First-principles data

| Crystal | Space group | Case | Theory | Remark | Result |
|---|---|---|---|---|---|
| AgPdSc<sub>2</sub> | Fm-3m, No. 225 | neutral scandium-on-palladium antisite defect (Sc<sub>Pd</sub>), supercell size: 32 atoms | GGA-PBEsol | - | density of states within about 0.4 eV of the Fermi level 0.930 states/eV per atom |
| Al<sub>4</sub>In<sub>3</sub>As<sub>7</sub> | Cm, No. 8 | - | r²SCAN | - | lattice constant a 7.173 Å; lattice constant b 4.141 Å; lattice constant c 23.84 Å |
| SnPt<sub>9</sub>Mn<sub>2</sub> | P4/mmm, No. 123 | - | LDA | - | density of states within about 0.4 eV of the Fermi level 0.757 states/eV per atom; spin polarisation near the Fermi level 30.66 %; largest spin moment on one atom 3.578 μB |
| IrKS<sub>2</sub> | R3m, No. 160 | - | r²SCAN | - | electron effective mass 0.44 electron masses |
| CdI<sub>2</sub> | P-3m1, No. 164 | two-dimensional (2D) nanosheet, 2L | HSE06+BSE | - | binding energy of the lowest direct exciton 0.765 eV; energy of the lowest bright exciton 3.108 eV |
| Pt<sub>3</sub>SnS<sub>2</sub>Se<sub>6</sub> | - | neutral selenium vacancy (V<sub>Se</sub>) (site 6 of 6) in a sheet, 36-site supercell, all Δμ = 0 relative to the elemental phases | BEEF-vdW | doubtful: it includes the strain energy of another functional's geometry | formation energy 1.6 eV |
| TiNb10 | C2/m | - | GGA-PBEsol | - | elastic Debye temperature 228.0 K |
| InGaAlN3 | Cc | Hg substituting for In, 1 in 6 | HSE | - | theoretical widest gap near the Fermi level 1.551 eV; net spin moment of the cell 1 μB; largest spin moment on one atom 0.532 μB |
| CoNbTe<sub>2</sub> | P3m1, No. 156 | neutral niobium vacancy (V<sub>Nb</sub>), supercell size: 36 atoms | PBEsol+DMFT | - | largest lasting moment of a d shell in the paramagnet 0.610 μB; largest instantaneous moment of a d shell 1.708 μB |
| RuCu3Al6 | P3m1 | - | r²SCAN | - | density of states within about 0.4 eV of the Fermi level 0.207 states/eV per atom |
| Ag<sub>5</sub>Au<sub>4</sub> | I4/mmm, No. 139 | (1 1 0)-oriented surface, 12.2-Å-thick slab | GGA-PBEsol | - | density of states within about 0.2 eV of the Fermi level 0.304 states/eV per atom |
| Zr<sub>8</sub>La | I4/mmm, No. 139 | (0 0 1)-oriented surface, 9.0-Å-thick slab | HSE | doubtful | density of states within about 0.2 eV of the Fermi level 1.325 states/eV per atom |
| Pd<sub>6</sub>Pt<sub>2</sub>Nb | C2/m, No. 12 | - | HISS | - | theoretical band gap 0.0 eV |
| MoVAs<sub>4</sub> | Cm, No. 8 | (0 1 0)-oriented surface, 6.5-Å-thick slab | LDA | doubtful: it includes the strain energy of another functional's geometry | surface energy 1.8 J/m² |
| ordered Mg<sub>0.125</sub>Zn<sub>0.875</sub>S<sub>0.5</sub>Se<sub>0.5</sub> | P1, No. 1 | neutral selenium vacancy (V<sub>Se</sub>) (site 2 of 4), 32-site supercell, all Δμ = 0 relative to the elemental phases | HSE | doubtful: it includes the strain energy of another functional's geometry | formation energy 3.5 eV |
| Hf2TaSi2 | P4/mbm | (100) surface, 16.9 Å film | HSE | - | theoretical band gap 0.0 eV |
| Nb<sub>5</sub>Ta<sub>2</sub> | C2/m, No. 12 | - | r²SCAN | - | density of states within about 0.4 eV of the Fermi level 1.288 states/eV per atom |
| MnPd3Ga2 | P4/mmm | (110) surface, 6.6 Å film | HSE | - | work function 4.6 eV |
| CdGe<sub>2</sub>O<sub>5</sub> | P-1, No. 2 | bismuth-for-cadmium substitution (Bi<sub>Cd</sub>), substitution level 1/4 | LDA | doubtful: it includes the strain energy of another functional's geometry | substitution energy 1.5 eV |
| Zr<sub>3</sub>ON | R3c, No. 161 | - | SCAN | doubtful: it includes the strain energy of another functional's geometry | energy of mixing from Zr3O2 and Zr3N2 in the R-3c structure -10.46 meV/atom |
| Sn<sub>3</sub>FeLa | I4mm, No. 107 | cobalt-for-iron substitution (Co<sub>Fe</sub>), substitution level 1/5 | r²SCAN | - | substitution energy -0.9 eV |
| NiRhLaSi<sub>2</sub> | I-4m2, No. 119 | (1 0 0)-oriented surface, 8.1-Å-thick slab | r²SCAN | - | surface energy 1.4 J/m² |
| AgCa<sub>5</sub> | C2/m, No. 12 | neutral calcium vacancy (V<sub>Ca</sub>) (12-fold site), supercell size: 36 atoms | HSE | - | density of states within about 0.4 eV of the Fermi level 0.833 states/eV per atom |
| CuPtFe | Imm2, No. 44 | neutral copper vacancy (V<sub>Cu</sub>), supercell size: 27 atoms | r2SCAN+rVV10 | - | density of states within about 0.4 eV of the Fermi level 0.503 states/eV per atom; spin polarisation near the Fermi level -44.82 %; net spin moment of the cell 32.05 μB; largest spin moment on one atom 3.359 μB |
| Ru<sub>3</sub>CoNi<sub>2</sub>Si<sub>4</sub> | P2/m, No. 10 | - | MACE-MPA-0 (machine-learned potential) | - | elastic Debye temperature 444.3 K |
| Mg2GaBiO6 | R3 | neutral Bi vacancy, 40-atom cell | GGA-PBEsol | - | theoretical gap between filled and empty levels 0.000 eV |
| K2MnGeF6 | R-3 | In substituting for Ge, 1 in 4 | r²SCAN | - | net spin moment of the cell 19 μB; largest spin moment on one atom 4.380 μB |
| ordered Mg<sub>0.4</sub>Cd<sub>0.2</sub>Zn<sub>0.4</sub>O | R-3m, No. 166 | neutral hydrogen interstitial defect (H<sub>i</sub>), supercell size: 40 atoms | LDA | - | theoretical widest gap near the Fermi level 1.317 eV; theoretical gap between filled and empty levels 0.000 eV |
| ordered IrIn<sub>0.2</sub>Ga<sub>0.8</sub> | P4/mmm, No. 123 | (1 1 0)-oriented surface, 8.5-Å-thick slab | r2SCAN+SOC | doubtful: it includes the strain energy of another functional's geometry | surface energy 1.5 J/m² |
| B2 CuPd | - | tantalum-for-copper substitution (Ta<sub>Cu</sub>), substitution level 1/16 | HSEsol | - | density of states within about 0.4 eV of the Fermi level 0.198 states/eV per atom |
| Na2MoF6 | P-31m | neutral Mo-on-Na antisite, 27-atom cell | r²SCAN | - | net spin moment of the cell 11 μB; largest spin moment on one atom 2.025 μB |
| La<sub>3</sub>Ba | R-3m, No. 166 | - | AM05 | - | density of states within about 0.2 eV of the Fermi level 1.513 states/eV per atom; mean Fermi velocity 2.857 10⁵ m/s |